Simulation summary

With hybrid DFT (HSE06), we obtain for interstitial H in La5O2NS4 (C2/m) a transition level above valence band (+1/-1) of 1.81 eV and a transition level below conduction band (+1/-1) of 0.46 eV.
With r2SCAN+rVV10, we obtain for the (110) surface of silicon ditelluride (SiTe<sub>2</sub>) (I-42d) (SiTe<sub>2</sub> termination above SiTe<sub>2</sub>) a tensile surface stress averaged over directions of 0.2 N/m.
With DFT (r2SCAN), we obtain for the (10-1) surface of FeRuO<sub>4</sub> (P2<sub>1</sub>/c) (2 O termination above FeRu) a moment within spheres of topmost atoms (Fe) of 3.55 μB and a moment within spheres of topmost atoms (Ru) of 1.19 μB.
Calculations on the (0001) surface of W<sub>3</sub>MoSe<sub>8</sub> (P-6m2) (Se termination above W, Se, Se, W, Se, Se and Mo, from the bulk band edges) with r2SCAN+rVV10 yield an ionization potential of 5.05 eV.
Calculations on the (110) surface of ZrNi<sub>4</sub>In (F-43m) (half a plane of Ni termination above ZrNi<sub>2</sub>In) with DFT (r2SCAN) yield a surface energy of 1.93 J/m2.
Calculations on Tb on Sr's site in SrZn2As2 (P-3m1) (in the growth that favours it most) with r2SCAN with HSE06 band edges yield a formation energy with Fermi level at valence band top (charge +1) of -0.06 eV and a formation energy with Fermi level at valence band top (charge 0) of 1.08 eV.
With r2SCAN+rVV10 with HSE06 band edges, we obtain for La on the Sr site (La<sub>Sr</sub>) in Sr<sub>3</sub>In<sub>2</sub>P<sub>4</sub> (Pnnm) (lattice site 2a (0 0 0), growth environment most favourable for its incorporation) a formation energy with Fermi level in mid gap of 0.16 eV.
With DFT (r2SCAN), we obtain for the (10-10) surface of BaTl<sub>2</sub> (P6<sub>3</sub>/mmc) (Tl termination above Tl) a work function of 3.87 eV.
With DFT (r2SCAN), we obtain for PbZrO3 (Pbam) an energy above hull of 34 meV/atom, a cohesive energy of 6.12 eV/atom, a density of 8.00 g/cm³ and a formation energy with spin-orbit coupling of -2.648 eV/atom. In experiments on PbZrO3 (Pbam), the density is 8.3 g/cm³.
With r2SCAN+rVV10, we obtain for Sb2TeSe2 (R3m) a formation energy of -0.23 eV/atom.
Calculations on the (100) surface of Y4C3 (I-43d) (ending in half a plane of C over 2 Y) with DFT (r2SCAN) yield an outer atoms move out from slab middle (C) of -1.66 Å.
With r2SCAN+rVV10, we obtain for a neutral Te vacancy (V<sub>Te</sub>) in BiSb<sub>3</sub>Te<sub>6</sub> (R-3m) (Wyckoff position 18h (0.16, 0.84, 0.12), in the Te-rich limit) a formation energy of 1.61 eV.
Calculations on In diffusing interstitially in zinc-blende ZnS (q = +3) with DFT (r2SCAN) (remark: In r2SCAN a form with the displaced host atom further from the guest, or the host further rearranged, lies up to 0.3 eV below the lowest compact form) yield a migration barrier (in all three dimensions) of 1.56 eV.
Calculations on Mn diffusing interstitially in corundum aluminum(III) oxide (q = +1) with CCSD(T) embedded in RPA+ (remark: At the highest saddle the closed shell isn't the lowest electronic state; If the spin changes on the way, to 4 unpaired electrons, the barrier in r2SCAN could be as low as 2.69 eV; If the spin changes on the way, to 4 unpaired electrons, the barrier in HSE06 could be as low as 2.47 eV; If the spin changes on the way, to 2 unpaired electrons, the barrier in r2SCAN in the smaller cell could be as low as 3.43 eV; this method missed its lab check) yield a migration barrier (within the (0 0 1) plane) of 4.53 eV.
Calculations on the (100) surface of MgBeO<sub>2</sub> (Pna2<sub>1</sub>) (MgO termination above Be, from the bulk band edges) with hybrid DFT (HSE06) yield an electron affinity of 0.26 eV.
With r2SCAN+rVV10 with HSE06 band edges, we obtain for an Er-on-Cs antisite (Er<sub>Cs</sub>) in CsErZnSe<sub>3</sub> (Cmcm) a zero phonon line (hole capture at charge 0) of 1.96 eV, a relaxation energy (hole capture at charge 0) of 0.95 eV, an emission peak if radiative (hole capture at charge 0) of 1.01 eV and an emission width at 300 K (hole capture at charge 0) of 0.53 eV.